Computed values

TiN(100) (clean surface), reaction [C4H9S]* + AlH3(NMe3) → H* + [C4H9S]AlH2(NMe3) (AlH3(NMe3) = trihydrido(trimethylamine)aluminium) at a full inhibitor layer of butanethiol (bound by BuSH → C4H9S* + ½ H2; 5.6 per nm²), cell footprint 1.78 nm² | rev-vdW-DF2//r2SCAN+rVV10 (remark: not checked against measurements; other bonds change too; the reference layer relaxed to a lower form) | reaction energy to the adsorbed products, relative to the separated reactants 1.09 eV | reaction energy between isolated reactants and isolated products 0.83 eV
aminated m-HfO₂(001) with 3.8 bridging NH₂/nm² and 3.8 bridging OH/nm², reaction N-H* + MoCl5 → N-MoCl4* + HCl, surface cell area 1.06 nm², p = 10 Pa | transition-state theory on HSE06-D3(BJ)//r2SCAN+rVV10 (remark: r2SCAN+rVV10 missed its lab check on sticking probabilities; other bonds change too; the adsorbed molecule has a nearly broken bond; the slab has a lower form; with estimated vibrations) | log10 of the forward rate constant from the adsorbed state (s⁻¹) at 250 °C 5.4
α-cristobalite SiO2(101) with 4.9 single silanols per nm², reaction O-H* + Hf(MeCp)2Me(OMe) → O-Hf(MeCp)2Me* + MeOH (Hf(MeCp)2Me(OMe) = methoxo(methyl)bis(methylcyclopentadienyl)hafnium), 1.63 nm² cell, gas at 10 Pa | transition-state theory on HSE06-D3(BJ)//r2SCAN+rVV10 (remark: r2SCAN+rVV10 missed its lab check on sticking probabilities) | Arrhenius Ea of the reaction from the adsorbed state at 250 °C 0.34 eV | log10 of the forward rate constant from the adsorbed state (s⁻¹) at 250 °C 7.6 | lg(k_rev/s⁻¹), T = 250 °C 3.4 | log10 of the reactive sticking probability at 250 °C -1.2